Calculated properties

Formula	Space group	System	expt.	Functional	Remark	Static permittivity
MgZnSc4O8	R3m	-	-	DFT (PBEsol)	-	14.8
Cu2AlBSe4	I-4	-	-	r2SCAN+D4	-	9.4
8H-SiC	-	-	SiC (4H, P63mc): static permittivity = 10.1	r2SCAN+D3(BJ)-ATM	-	9.9
Mg3SSeTe	Cm	-	-	DFT (r2SCAN)	-	7.0
K2SrOsO6	Fm-3m	-	-	DFT (r2SCAN)	doubtful	17.5
Be2CdHgS4	I-4	-	-	DFT (PBEsol)	-	11.2
KAuSe2	P4/mbm	ε_biax = -3% in the (100) plane	-	DFT (r2SCAN)	-	9.5
Mg3BeSe4	P-43m	-	-	DFT (PBEsol)	-	7.7